CaMg2AsP in P21/m, no. 11 was studied in DFT-r2SCAN, where its formation enthalpy equals -1.14 eV atom⁻¹.